Simulation summary

When MgCaLiSiN3 (C2/m) is calculated with derived from r²SCAN and from AFQMC on cohesion (with the RPA's size correction), the cohesive energy by AFQMC per volume is 0.4034 eV/Å³.
We ran r2SCAN on Ca3Al2P4 (C2/c) and found that its bulk modulus is 62 GPa.
When MnFe2Ga3 (Cmmm) is calculated with PBEsol+DMFT at 600 K with a fixed double counting, the magnetic ions' share of the states at the poorer edge of the gap by DMFT, taken as 0 if there is no gap or a wide band sets it is 0.00 %.
When InRbTe2 (R-3m) is calculated with AFQMC on cohesion (against r²SCAN+rVV10), the correction by AFQMC to the cohesive energy is -0.10 eV per atom.
When Li2Co(CO3)2 (Fdd2) is calculated with HSE06, the calculated least direct gap is 5.11 eV.
We ran r2SCAN on CrNbB (Pnma) and found that its formation energy is -0.48 eV per atom.
When RuY3Ge2 (Pnma) is calculated with r2SCAN, the density is 6.17 g/cm³, the energy above competing phases is 46 meV/atom, the cohesive energy is 5.21 eV/atom and the states at Fermi level is 0.58 per eV per atom.
We ran r2SCAN on HgAg2SiSeS3 (P1) (spin polarisation off) and found that its volume is 23.1 Å³ per atom.
We ran r2SCAN on AlZnAg (P3m1) and found that its magnetic moment is 0.00 μB per atom.
When Mn5As4 (Cmc21) is calculated with r2SCAN, the shear modulus is 36 GPa and the Young's modulus is 92 GPa.
When RuLaSi2 (P21/m) is calculated with r2SCAN, the energy to give off solid La is 1.83 eV per La atom.
When RuSrO4 (I41/a) is calculated with r²SCAN+DMFT at 600 K, the magnetic ions' share of the states at the poorer edge of that gap is 46 %.